compound; symmetry; case; method; remark; volume [Å³/atom]
monoclinic Na2VS2F; C2/m; at 16 GPa; HSE06; doubtful: it relaxed to a cell whose proportions differ from the given one's by over 8%; 14